DFT results

1. amorphous gallium-zinc oxide (5:1 Ga:Zn), O atom (bonded to 2 Ga and 1 Zn; 3.43 Å from the defect) at interstitial H (charge +1; as a hydroxyl; nearest metals Ga at 2.3 Å, Ga at 2.8 Å, Ga at 2.9 Å, Zn at 2.9 Å and Ga at 3.1 Å): r2SCAN (remark: such values missed their lab check; a learned potential made the glass) C_Q (e²qQ/h) of ¹⁷O 4.92 MHz, quadrupole asymmetry parameter η 0.39
2. amorphous gallium-zinc oxide (1:1 Ga:Zn), O atom (bonded to 3 Zn; 3.15 Å from the defect) at an O vacancy (charge 0; the missing O was bonded to 1 Ga and 2 Zn; nearest metals Ga at 1.5 Å, Zn at 1.6 Å, Zn at 1.8 Å, Zn at 2.9 Å and Zn at 3.8 Å): r2SCAN (remark: such values missed their lab check; a learned potential made the glass) C_Q (e²qQ/h) of ¹⁷O 5.43 MHz, quadrupole asymmetry parameter η 0.33